Computed values

Within HSE06 hybrid DFT, a nearest-neighbor Zn_Sn–v_O pair in rutile SnO2 (charge +1, spin 1/2, about Cs symmetry, nucleus: Sn with 5 O at 1.95 to 2.04 Å, 3.93 Å from the atom with the most spin) (remark: the isotropic part lacks core polarization) is found to have an isotropic component of the tin-119 hyperfine tensor of 10.7 MHz and an anisotropic part (A∥ − a)/2 of the ¹¹⁹Sn hyperfine interaction of -0.29 MHz.